Simulation summary

PBEsol run on ClCuH₂O [Pmma, no. 51] finished: shear modulus (Hill average) = 9.23 GPa, Young's modulus (Hill average) = 25.68 GPa, Poisson's ratio (Hill average) = 0.391, longitudinal speed of sound in a polycrystal = 3.833 km/s, transverse speed of sound in a polycrystal = 1.621 km/s